Computed values

We ran r2SCAN + spin-orbit coupling on the praseodymium gold germanide PrAuGe (P6_3mc, #186) (remark: The undoped crystal's own electrons and holes change the coefficient by 10 μV/K or more up to 10²¹ per cm³ at 300 K, up to 10²¹ at 600 K and up to 10²¹ at 900 K, and the second set's often at heavier doping and lower temperature too. Those values, of which some even have their sign reversed, hang on the overlap, and on giving electrons and holes the same relaxation time. r2SCAN can close a real gap. In the DFT code and without spin-orbit coupling, HSE06 gives these bands no gap) and found that its number density of carriers of each sign without doping at 300 K is 8.3e+20 cm⁻³, its number density of carriers of each sign without doping at 600 K is 8.9e+20 cm⁻³ and its number density of carriers of each sign without doping at 900 K is 9.8e+20 cm⁻³. When Cd4ZnSe5 (R3m) is calculated with HSE06 + spin-orbit coupling, the number density of carriers of each sign without doping at 900 K is 2.4e+15 cm⁻³.